Computed values

Compound; Space group; Case; Theory; Remark; Surface energy [J/m²]; experiment
FeNbSb(110) slab; #216; film 10.4 angstroms in thickness; revTPSS; doubtful: it includes the strain energy of another functional's geometry; 2.29; -
MoN4Ta2W(010) slab; #8; film 7.6 angstroms in thickness; BLYP; doubtful: it includes the strain energy of another functional's geometry; 0.73; -
C2NbTa(11-20) slab; #187; film 9.2 angstroms in thickness; MACE-MPA-0 (machine-learned potential); -; 2.28; -
HfS4Ti(010) slab; #7; film 6.0 angstroms in thickness; PET-OMat-S (machine-learned potential); -; 0.22; -
perovskite MgGeO3; Pnma; (001) surface, 9.9 Å film; rigid-ion Morse (force field); -; 1.99; -
zinc-blende InP; F-43m; (110) surface, 16.6 Å film; LDA; doubtful: it includes the strain energy of another functional's geometry; 0.79; surface energy = 0.86 J/m² ((110) face, fracture surface energy)
Al2Ga2InSb5(11-20) slab; #160; film 4.5 angstroms in thickness; PBE; -; 0.36; -
B2Te5(100) slab; #87; film 16.0 angstroms in thickness; PBE; -; 0.17; -
AlB2N3; I-4m2; (100) surface, 8.1 Å film; PW91; doubtful: it includes the strain energy of another functional's geometry; 1.96; -
AlBr4Li(100) slab; #65; film 16.8 angstroms in thickness; PBEsol; -; 0.44; -
Ta2O5; Pmmn; (010) surface, 6.6 Å film; r2SCAN; -; 0.85; -
BiNaY(100) slab; #139; film 9.6 angstroms in thickness; SevenNet-0 (machine-learned potential); -; 0.41; -
ScAlN2; R-3m; (10-10) surface, 5.3 Å film; PBEsol; -; 2.75; -
Ag2BaS2(11-20) slab; #164; film 6.6 angstroms in thickness; PBE; -; 0.39; -
ilmenite CoO3Ti(0001) slab; -; film 14.0 angstroms in thickness; PBE; -; 0.72; -
YZnPO; R-3m; (11-20) surface, 7.7 Å film; PBE; doubtful: it includes the strain energy of another functional's geometry; 1.02; -
ZrSi2; Cmcm; (001) surface, 3.7 Å film; PBE; -; 1.55; -
SnSiO4; P-421m; (100) surface, 4.5 Å film; PET-MAD-S 1.6 (machine-learned potential); -; 0.58; -
Ag2S(100) slab; #63; film 4.6 angstroms in thickness; SevenNet-0 (machine-learned potential); -; 0.14; -
Ge2BiSbTe5; Cm; (010) surface, 12.1 Å film; LDA; doubtful: it includes the strain energy of another functional's geometry; 0.25; -
CdHgSeTe(11-20) slab; #156; film 8.9 angstroms in thickness; SevenNet-0 (machine-learned potential); -; 0.08; -
Al2As3Ga(11-20) slab; #156; film 8.0 angstroms in thickness; PBEsol; -; 0.76; -
VTiTaC3; I4mm; (110) surface, 4.3 Å film; PBEsol; -; 1.90; -
zinc-blende AlP; F-43m; (110) surface, 9.7 Å film; PBEsol+D3; doubtful: it includes the strain energy of another functional's geometry; 1.18; -